Calculated properties

[PET-OMat-S (machine-learned potential)] BaScSi [P4/nmm], antimony at the silicon position, on 1 of 8 sublattice sites: substitution energy = -0.7 eV
[r²SCAN] Ca3Cu2Zn2P4 [P-3m1], antimony at the phosphorus position (3-fold site), on 1 of 12 sublattice sites: substitution energy = 1.0 eV
[MACE-MPA-0 (machine-learned potential)] ScPd5Al4 [P4/mmm], tungsten at the scandium position, on 1 of 4 sublattice sites: substitution energy = 2.5 eV
[PET-OMat-S (machine-learned potential)] Ag2Bi2O2SSe [P4mm], phosphorus at the selenium position, on 1 of 4 sublattice sites (remark: doubtful: it includes the strain energy of another functional's geometry): substitution energy = 1.5 eV
[GGA-PBEsol] SnGe3Te4 [R3m], Hg substituting for Ge, 1 in 12: substitution energy = 0.1 eV
[HSE] Zr5Pb3Te [P63/mcm], tantalum at the zirconium position (8-fold site), on 1 of 20 sublattice sites: substitution energy = 1.5 eV
[r2SCAN+rVV10] Y2VO5 [C2/c], indium at the vanadium position, on 1 of 4 sublattice sites (remark: doubtful: it includes the strain energy of another functional's geometry): substitution energy = 3.0 eV
[r²SCAN] ordered Hf0.5Zr0.5NbSn [I4mm], gallium at the tin position (next to 4 Hf, 4 Nb and 1 Zr), on 1 of 10 sublattice sites: substitution energy = -0.2 eV